Computed values

Co₂FeSe₄ in C2/m by SCAN => electronic density of states near the Fermi level (within about 0.2 eV) 0.398 states/eV per atom, spin polarization near E_F 13.60 %, maximum local spin moment 2.754 Bohr magnetons